Computed values

Experiment gives SnO2 (P42/mnm) an electron affinity of 4.5 eV. The (0001) facet of tin dioxide (SnO₂) (space group P3₂21) (thickness t = 10.4 Å) was studied in r²SCAN+rVV10, where its EA equals 5.29 eV.
The (100) surface of HfZrO4 (space group Pmmn) (5.4 Å film) was studied in PBE0@PBE, where its EA equals 1.16 eV.
The (100) facet of titanium orthosilicate (TiSiO₄) (space group Cmmm) (thickness t = 15.7 Å) was studied in PBE, where its EA equals 6.52 eV.
Within PBE, the (112̄0) facet of CuPt-ordered In₂PAs (thickness t = 8.5 Å) is found to have an EA of 3.96 eV.
Experimentally, MgO (Fm-3m) has an electron affinity of 1 eV. The (001) facet of magnesium oxide (MgO) (thickness t = 12.6 Å) was studied in PBEsol, where its EA equals 1.56 eV.
The (010) facet of ZrTiS₄ (space group P2₁/m) (thickness t = 5.5 Å) was studied in PBE, where its EA equals 5.67 eV.
Within PBE0@PBE, the (010) facet of RbYCdAs₂ (space group Cmc2₁) (thickness t = 22.5 Å) is found to have an EA of 2.51 eV.
In the lab, KCl (Fm-3m) shows an electron affinity of 0.4 eV. The (110) facet of B2 potassium chloride (thickness t = 10.6 Å) was studied in LDA, where its EA equals 1.65 eV.
A free-standing 2D crystal of GeBi₂S₂Te₂ (space group R3m) (2 ML) was studied in rVV10 (remark: doubtful), where its EA equals 4.99 eV.
The (0001) surface of InGaO3 (space group R-3) (14.1 Å film) was studied in LDA, where its EA equals 5.00 eV.
The (010) facet of InGaAl₂N₄ (space group Cm) (thickness t = 6.5 Å) was studied in r2SCAN, where its EA equals 3.75 eV.
Within PBE, the (112̄0) facet of Cd₂ZnS₂Se (space group P3m1) (thickness t = 8.3 Å) is found to have an EA of 4.25 eV.
The (100) surface of ZrTiO4 (space group I-4m2) (3.9 Å film) was studied in PBE, where its EA equals 3.39 eV.
A free-standing 2D crystal of 3R-molybdenum diselenide (4 ML) was studied in LDA (remark: doubtful), where its EA equals 4.46 eV.
The (110) surface of vacancy-ordered double perovskite Cs2SnCl6 (space group Fm-3m) (7.3 Å film) was studied in vdW-DF-cx, where its EA equals 4.22 eV.
Within r2SCAN, the (111) facet of carbon (C) (space group Fd3̄m) (16.4 Å thick hydrogen-passivated film) is found to have an EA of 0.42 eV.
Measurements on SnS2 (P-3m1) find an electron affinity of 4.2 eV. A free-standing 2D crystal of 4H-tin disulfide (1L) was studied in LDA, where its EA equals 5.49 eV.
Within rev-vdW-DF2, a free-standing 2D crystal of SnGeSe₂ (space group Pmc2₁) (4 ML) (remark: doubtful) is found to have an EA of 4.76 eV.
Within r²SCAN+D3(BJ), a free-standing 2D crystal of α-arsenic selenide (1L) is found to have an EA of 3.61 eV.
Within HSE06, the (010) surface of ScAl5N6 (space group C2/m) (13.2 Å film) is found to have an EA of 3.42 eV.
Within HSE06, a free-standing 2D crystal of ScBiSb₂Se₂Te₄ is found to have an EA of 4.25 eV.
The (110) surface of zinc-blende BP (space group F-43m) (6.4 Å film) was studied in AM05, where its EA equals 5.09 eV.
The (010) facet of La₃LuO₆ (space group Cm) (thickness t = 5.8 Å) was studied in PBE (remark: doubtful: the cell's symmetry or starting geometry may have kept it from a lower structure), where its EA equals 1.19 eV.
The (110) facet of SnTiO₄ (space group I4₁md) (thickness t = 9.5 Å) was studied in HSE06, where its EA equals 5.06 eV.